r2SCAN predicts that orthorhombic RbBr3 (space group Pnnm, #58) has a calculated Kane energy E_P of the lowest direct interband transition of 0.00 eV.
r2SCAN gives beta-Sn2P2O7 (space group P-1, #2) a calculated Kane energy E_P of the lowest direct interband transition of 0.00 eV.
r2SCAN+rVV10 gives tetragonal RbCd4As3 (space group P4/mmm, #123) a calculated Kane energy E_P of the lowest direct interband transition of 3.18 eV and a calculated absorption onset offset E_onset − E_g of 0.20 eV.
r2SCAN+rVV10 gives rhombohedral Na4SrSb2 (space group R-3m, #166) a calculated Kane energy E_P of the lowest direct interband transition of 3.56 eV and a calculated absorption onset offset E_onset − E_g of 0.14 eV.